Simulation summary

| formula | case | functional | remark | result |
|---|---|---|---|---|
| first transition state in the aqueous cleavage of the Si-C bond of SiF3-CH3 (a cluster model of a low-k organosilicate) by water | 1 further explicit water, in pure water, associative path; at this point: Si-O forms | B3LYP-D4/C-PCM | a structure keeps a stray imaginary mode | Si-C distance (bond to the leaving group) 1.838 Å; magnitude of the imaginary frequency 119 cm-1; Si-O distance (forming bond) 2.268 Å; angle between the forming bond and the bond to the leaving group 83 degrees |
| second transition state in the aqueous oxidation of the Si-C bond of Si(OH)F2-CH3 (a cluster model of a low-k organosilicate) by HO2⁻ | 3 further explicit waters, etchant at 1 mol/L, multistep oxidation; at this point: C-O forms, Si-C breaks and O-O breaks | B3LYP-D4/C-PCM | - | Si-C distance (bond to the leaving group) 2.084 Å; magnitude of the imaginary frequency 546 cm-1 |
| the second intermediate in the aqueous cleavage of the Si-C bond of SiF3-C6H5 (a cluster model of a low-k film, as made or after a plasma) by OH⁻ | 3 further explicit waters, etchant at 1 mol/L, associative path; at this point: adduct | B3LYP-D4/C-PCM | - | Si-C distance (bond to the leaving group) 1.920 Å |
| intermediate of the gas-phase reaction Ru(cyclo[CHCHCHCHN])(EtCp) + Si(CH3)(OSiH3)3 → Ru(cyclo[CHCHCHCHN])(CH3) + Si(OSiH3)3(cyclo[C(CH2CH3)CHCHCHCH]) | singlet, whose only reacting bonds are the old Ru-C and the new Ru-C; second reactant: a molecular model of a methyl; surface modeled: a low-k organosilicate | ωB97X-D3(BJ) | - | Si-C distance (bond that the reaction forms) 3.44 Å; Si-C Mayer bond order (bond that the reaction forms) 0.00 |